Computed values

With PBEsol ΔSCF on r2SCAN+rVV10 geometries, we obtain for an O atom (in ClMoO2; bonded to Mo) of reacted MoO2Cl2 (split into ClMoO2 (on Hf and O) and Cl (on Hf)) on bare, unpassivated (001) surface of the monoclinic polymorph of HfO₂ (coverage = 0.95/nm2) (remark: not checked against measurements; the surface is metastable, as it has a lower form; other products may be lower) a core-level O 1s binding-energy shift (relative to O bonded to Mo in gaseous MoO2Cl2) of -2.00 eV.
Calculations on MoO(NH)Cl* → MoO(NH)* + Cl* on the Mo/N-terminated β-Mo₂N(001) surface with harmonic transition-state theory on RPBE//rev-vdW-DF2 (remark: the program warned about an electronic state) yield a log10 of the forward rate constant in s⁻¹ (200 °C) of 8.9, a log10 of the forward rate constant in s⁻¹ (300 °C) of 9.6, a log10 of the forward rate constant in s⁻¹ (400 °C) of 10.1 and a log10 of the backward rate constant in s⁻¹ (300 °C, per site at unit coverages) of 6.1.
With rev-vdW-DF2, we obtain for CH₃C(C)N on the Al-terminated (110) surface of Al₃Ta (remark: this method missed its lab check) a formation energy (against CH4(g), NH3(g) and H2(g)) of 2.94 eV.
With scalar-relativistic MP2, we obtain for a neutral Cl atom interacting with a neutral Rb atom in vacuum (state: lowest found, energy reference: free atoms) (remark: not checked against measurements) an interaction energy (0.9 Å apart) of 193.0 eV, an interaction energy (1 Å apart) of 129.9 eV, an interaction energy (1.1 Å apart) of 86.83 eV, an interaction energy (1.2 Å apart) of 58.19 eV, an interaction energy (1.3 Å apart) of 40.03 eV and an interaction energy (1.4 Å apart) of 28.68 eV.
Calculations on interstitial O in amorphous InGaZnO4 (cooled at 270 K/ps) (at a site where it rests at charge 0 as a peroxide ion, with O bonded to Zn at 1.91 Å, Zn at 1.98 Å, and O bonded to Ga at 1.91 Å, Zn at 2.16 Å) with HISS (remark: a learned potential made the glass; not checked against measurements, and a related check on crystals missed; a single hole may be bound too weakly; one site in one model) yield an effective correlation energy U of -0.71 eV.
Calculations on a pair made of a substitutional Ga atom and a substitutional N atom in silicon (Si) (charge-state-specific ground-state geometry) with DFT-r2SCAN yield a relaxation volume (charge 0) of -17.9 Å³, a slope of the formation energy with tensile biaxial strain in the (001) plane (charge 0) of 137 meV/%, a slope of the formation energy with tensile strain under uniaxial stress along [110] (charge 0, minimum over orientations) of 38 meV/% and a slope of the formation energy with tensile strain under uniaxial stress along [110] (charge 0, maximum over orientations) of 90 meV/%.
With DFT-r2SCAN, we obtain for an O atom (bonded to 1 In and 2 Ga; to 1 In, 2 Ga and 1 Zn without the defect; 2.02 Å from the defect) at an O vacancy (charge +2; the missing O was bonded to 2 In, 1 Ga and 1 Zn; nearest metals Zn at 2.2 Å, Ga at 2.4 Å, In at 2.4 Å, In at 2.6 Å and Zn at 3.5 Å) in In-Ga-Zn oxide (amorphous, 2:1:1 metal atomic ratio) (remark: such values missed their lab check; a learned potential made the glass) a quadrupole coupling C_Q of ¹⁷O of 5.01 MHz and a field-gradient asymmetry η of 0.50.
With ωB97M-V//ωB97X-D3(BJ), we obtain for gaseous W(OH)2 (name: dihydroxotungsten) (remark: not checked against measurements; a ground state's spin is unsure) a vertical ionization energy of 7.26 eV, an adiabatic ionization energy of 7.22 eV and an adiabatic electron affinity of 0.36 eV.
With r2SCAN+rVV10//rev-vdW-DF2, we obtain for the reaction W(CO)4* → W(CO)3* + CO* on W(110) (remark: this method puts whole depositions too far uphill) a reaction energy (each species adsorbed separately) of -0.13 eV.
Calculations on CH₃NC(CH₃)NCH₂* on Al/Ni-terminated NiAl(110) with detailed balance with unit sticking on optB88-vdW//rev-vdW-DF2 (remark: the same calculation in rev-vdW-DF2 missed its lab check on binding energies) yield a log10 of the desorption rate constant in s⁻¹ (200 °C) of -5.8, a log10 of the desorption rate constant in s⁻¹ (300 °C) of -1.5 and a log10 of the desorption rate constant in s⁻¹ (400 °C) of 1.5.
With rev-vdW-DF2, we obtain for a single Ge_Sc defect 2.6 Å beneath the Sc-terminated ScSi(010) surface (axes c < a < b) (remark: run without spin, though it may be magnetic) a height of Ge above the clean surface's top atoms of -2.88 Å, a displacement of Ge from the lattice site of 0.25 Å, a distance from Ge to the nearest Si of 2.61 Å, a Bader charge of Ge of -0.14 e and a largest displacement of a host atom of 0.17 Å.
With optB88-vdW//r2SCAN+rVV10, we obtain for the reaction Ge-H* + PH3 → Ge-PH2* + H2 on H-terminated Si₀.₅Ge₀.₅(100)-(2×1) (one H per dimer atom) (supercell area of 1.22 nm²) (remark: r2SCAN+rVV10 missed its lab check on barriers; one random arrangement of the alloy) an activation barrier (from the adsorbed state) of 2.00 eV and a transition-state energy (relative to the separated reactants) of 1.72 eV.
With CCSD(T)//PBE0-D3(BJ), we obtain for the gas-phase reaction P(OiPr)3 → PH(OiPr)2 + Me2CO (remark: not checked against measurements) an activation enthalpy at 298 K (one step) of 259.3 kJ/mol.
Calculations on the reaction Ru(C5H5)* + H2 → RuH(C5H5)* + H* (with that H on an atom that held the fragment) on hydroxylated monoclinic ZrO2(-111), with 4.5 bridging OH per nm², carrying the product of O-H* + RuCp2 → O-Ru(C5H5)* + CpH (10 Pa gas pressure, 1.33 nm² cell) with transition-state theory on HSE06-D3(BJ)//r2SCAN+rVV10 (remark: not checked against measurements; a lower path may exist; the precursor's own reaction is doubtful; the product can fall back, so it assumes a further step that takes 1 s) yield a log10 of the net rate per site in s⁻¹, ignoring competing reactions (150 °C) of -6.8, a log10 of the net rate per site in s⁻¹, ignoring competing reactions (250 °C) of -5.2, a log10 of the net rate per site in s⁻¹, ignoring competing reactions (350 °C) of -5.8 and a log10 of the net rate per site in s⁻¹, ignoring competing reactions (450 °C) of -6.4.
With scalar-relativistic r2SCAN, we obtain for a neutral Cd atom interacting with a neutral Au atom in vacuum (most stable electronic state found) an energy of the next electron configuration found above the lowest (1.4 Å apart) of 0.24 eV and an energy of the next electron configuration found above the lowest (1.5 Å apart) of 0.96 eV.
With binary-encounter-Bethe (BEB) theory on Hartree-Fock orbitals with an ωB97M-V threshold, we obtain for gaseous Si(NH2) (name: amidosilicon) (remark: not checked against measurements) an electron-impact ionization rate coefficient (Maxwellian electrons, kT = 2 eV) of 1.1e-15 m³/s, an electron-impact ionization rate coefficient (Maxwellian electrons, kT = 3 eV) of 4.7e-15 m³/s, an electron-impact ionization rate coefficient (Maxwellian electrons, kT = 5 eV) of 1.9e-14 m³/s and an electron-impact ionization rate coefficient (Maxwellian electrons, kT = 10 eV) of 6.7e-14 m³/s.